formula & space group & case & method & average nearest-neighbor outward relaxation at the defect site [Å] & maximum host-atom displacement Δr_max [Å] \\
\hline
bcc iron & No. 229 & V_Fe[0] center, 32-atom cell & DFT-PBEsol & -0.063 & 0.063 \\
manganese diboride & No. 191 & V_Mn[0] center, 24-atom cell & DFT-PBEsol & -0.038 & 0.046 \\
ordered Ta0.5Nb0.5C & No. 166 & V_Nb[0] center, 28-atom cell & DFT-r2SCAN & 0.038 & 0.114 \\
NbTaO5 & No. 6 & V_O[0] center (next to 2 Ta), 28-atom cell & DFT-PBEsol & 0.071 & 0.294 \\
gallium phosphide & - & V_P[0] center, 32-atom cell & DFT-PBEsol & -0.193 & 0.193 \\
WSiC2 & No. 156 & V_W[0] center, 36-atom cell & DFT-PBEsol & 0.167 & 0.746 \\
tetragonal lanthanum dicarbide & No. 139 & V_La[0] center, 24-atom cell & DFT-r2SCAN & 0.080 & 0.097 \\
ordered W0.5Mo0.5Al5 & No. 149 & V_Al[0] center (site 2 of 5), 36-atom cell & DFT-PBEsol & -0.037 & 0.128 \\
Cr2ZrN3 & No. 69 & V_Zr[0] center, 24-atom cell & DFT-PBEsol & 0.047 & 0.218 \\
TaWMo5P7 & P3m1 & neutral Ta-on-P antisite (site 3 of 7), 42-atom cell & DFT-PBE & 0.197 & 0.381 \\
MgH4O2Cl2 & C2/m & neutral H vacancy, 36-atom cell & DFT-PBE & 0.558 & 0.703 \\
NbTaLi2O6 & No. 146 & Nb_Ta[0] center, 40-atom cell & DFT-PBE & -0.002 & 0.036 \\